Calculated properties

trinickel silicide in Pm-3m, interstitial carbon atom / DFT-r2SCAN (remark: not checked against measurements) / formation energy relative to that of C's most stable site (extreme Ni-rich limit, where a native defect costs no energy) 0.00 eV / formation energy relative to that of C's most stable site (extreme Si-rich limit, where a native defect costs no energy) 0.00 eV / formation energy relative to that of C's most stable site (chemical potentials midway between their two extremes) 0.00 eV
a-InGaZnO4 obtained at a quenching rate of 270 K ps⁻¹, Zn atom (bonded to 5 O; 3.82 Å from the defect) at interstitial H (charge -1; as H on metal; nearest metals Zn at 1.7 Å, In at 1.8 Å, Ga at 3.0 Å, Zn at 3.0 Å and Ga at 3.5 Å) / DFT-r2SCAN (remark: not checked against measurements; a learned potential made the glass; usually not the lowest form at this charge; without the cell's charged background, about 0.2 eV higher per unit of positive charge; with the core hole its sign may differ) / initial-state Zn 1s binding-energy shift (relative to its element's mean in the defect-free film) -0.36 eV / initial-state Zn 1s binding-energy shift (relative to the same atom without the defect) 0.02 eV
slab of Si(110) whose top-layer atoms are each capped with one H, etch step (*Si)(*SiH)2SiH + CF2(g) → (*Si)(*SiH)SiH-CF2-*SiH (CF2 inserting into the Si-Si chain bond), 1.25 nm² surface cell / HSE06-D3(BJ)//r2SCAN+rVV10 (remark: its k-points omit Γ, so the gap may be too wide) / calculated gap of the thin slab with its surface states (before the step) 2.51 eV / highest occupied level of the slab (before the step, relative to vacuum) -5.54 eV / lowest unoccupied level of the slab (before the step, relative to vacuum) -3.03 eV / calculated gap of the thin slab with its surface states (at the transition state) 2.08 eV / calculated gap of the thin slab with its surface states (with the products adsorbed) 2.49 eV
isolated neutral Br–Pb atom pair, CM-frame energies, classical scattering off the repulsive wall of the lowest electronic state found / scalar-relativistic PBE0 (remark: not checked against measurements) / momentum-transfer cross section (at 100 eV) 5.36 Å² / momentum-transfer cross section (at 300 eV) 3.43 Å² / momentum-transfer cross section (at 1000 eV) 1.95 Å² / momentum-transfer cross section (at 3000 eV) 1.06 Å²
the aqueous cleavage of the Si-Ge bond of SiH3-GeH3 (a cluster model of SiGe) by HF, 3 further explicit waters, etchant at 1 mol/L, an alternative to the lowest path found, associative path / DLPNO-CCSD(T)/CBS//B3LYP-D4 plus ωB97M-V/SMD solvation (remark: this method missed its lab check; rough, as a constrained structure stands in for a saddle; ωB97M-V's barriers for Ge and SiGe are far above those from measured etch rates) / Gibbs energy barrier at 25 °C (largest rise from the reactants or any minimum reached first) 98.4 kJ/mol
isolated neutral Mn–Tc atom pair, head-on impact, CM-frame energies, lowest electronic state obtained / scalar-relativistic LDA (remark: not checked against measurements) / distance of closest approach (at 1000 eV) 0.594 Å / distance of closest approach (at 3000 eV) 0.4139 Å
an adlayer of CO on Al-terminated γ-TiAl(110), 1.37 nm² cell / optB88-vdW//rev-vdW-DF2 (remark: not checked against measurements) / mean adsorption energy per adsorbate (negative if bound) (0.7 per nm²) -1.58 eV / mean adsorption energy per adsorbate (negative if bound) (2.9 per nm²) -1.68 eV / mean adsorption energy per adsorbate (negative if bound) (4.4 per nm²) -1.43 eV / mean adsorption energy per adsorbate (negative if bound) (5.8 per nm²) -1.34 eV / mean adsorption energy per adsorbate (negative if bound) (7.3 per nm²) -1.24 eV / mean adsorption energy per adsorbate (negative if bound) (8.8 per nm²) -1.17 eV
titanium disilicide in Fddd, titanium-site manganese, a < b < c axis setting / r2SCAN + defect scattering theory (remark: not checked against measurements; it's magnetic in only some functionals) / residual resistivity in the dilute limit (averaged over directions) 18.7 μΩ cm per at.% / residual resistivity in the dilute limit (along a) 17.1 μΩ cm per at.% / residual resistivity in the dilute limit (along b) 18.5 μΩ cm per at.% / residual resistivity in the dilute limit (along c) 20.5 μΩ cm per at.%
N2H4 adsorbed at the a-Al2O3 surface with an F density of 7.2 per nm², not dissociated, surface concentration 0.90E14 cm-2 / r2SCAN+rVV10 (remark: not checked against measurements; one small patch, and a learned potential made the glass; the surface is metastable, as it has a lower form) / adsorption energy (negative if bound) -1.89 eV
W vacancy in a stack of amorphous Al2O3 between W(110) electrodes with 6.2 more O per nm², interface 1, electrode-side interfacial plane, coordination 2 O + 6 W, 8.8×10^13 cm^-2 / DFT-r2SCAN (remark: one site in one model; includes a wider rearrangement of the stack; not checked against measurements) / formation energy at the electrode's Fermi level (against bcc W) 1.16 eV
gaseous iPr-fmd, name: the neutral radical of the N,N'-diisopropylformamidinato ligand / ωB97X-D3(BJ) / least positive Hirshfeld charge on one CH3 group 0.01 e / most positive Hirshfeld charge on one CH3 group 0.02 e / least positive Hirshfeld charge on one CH group 0.04 e / most positive Hirshfeld charge on one CH group 0.11 e / Hirshfeld charge on each N atom -0.14 e / lowest Hirshfeld spin population on one CH3 group 0.01
symmetric [1-100] tilt GB on the (11-27) plane in hcp Hf / RPBE (remark: not checked against measurements; may depend on the cell's size) / work of separation 2.74 J/m²
the gas-phase dissociation SnH2F2⁻ → SnHF2 + H⁻ / ωB97M-V//ωB97X-D3(BJ) (remark: not checked against measurements) / dissociation energy at 0 K 3.21 eV
Ta(NH3)F5* → Ta(NH2)F5* + H* on the N-terminated ε-TaN(10-11) surface / optB88-vdW//rev-vdW-DF2 (remark: this method puts whole depositions too far uphill; a bond is so stretched that an adsorbate may be little more than its pieces) / reaction energy (each species adsorbed separately) -0.51 eV
Pt7Cu in Fm-3m, r2SCAN structure / LAK / mean Fermi velocity 5.61 ×10⁵ m/s
dissociative electron attachment to gas-phase SBr2 yielding SBr⁻ + Br / r2SCAN-D4//ωB97X-D3(BJ) (remark: not checked against measurements) / thermochemical threshold energy at 0 K -0.28 eV